DFT results

When Mg2AtBr3 [P-3m1] is calculated with r2SCAN+rVV10 shifted to the HSE06 gap, the long-wavelength limit of the optical refractive index n∞ is 1.94, the ε_inf is 3.77, the RI at 589 nm is 1.99, the long-wavelength birefringence is 0.016, the birefringence (λ = 589 nm) is 0.018 and the constringence is 28.
When CdH6IrNa [F-43m, #216] is calculated with r2SCAN shifted to the HSE06 gap, the long-wavelength limit of the optical refractive index n∞ is 2.13, the ε_inf is 4.53, the RI at 589 nm is 2.18, the constringence is 29, the direct absorption edge (α = 1 μm⁻¹) is 5.41 eV and the calculated absorption threshold measured from the band-gap energy is 0.80 eV.
When CaCl12Mg5 [C2/m, #12] is calculated with r2SCAN+rVV10 shifted to the HSE06 gap, the long-wavelength limit of the optical refractive index n∞ is 1.71, the ε_inf is 2.91, the RI at 589 nm is 1.73, the long-wavelength birefringence is 0.026, the birefringence (λ = 589 nm) is 0.028 and the constringence is 51.
When Al2BiSe4 [P4/nnc, #126] is calculated with r2SCAN shifted to the HSE06 gap with spin–orbit coupling, the long-wavelength limit of the optical refractive index n∞ is 2.76, the ε_inf is 7.64, the RI at 589 nm is 3.38, the long-wavelength birefringence is 0.197, the birefringence (λ = 589 nm) is 0.217 and the direct absorption edge (α = 1 μm⁻¹) is 2.20 eV.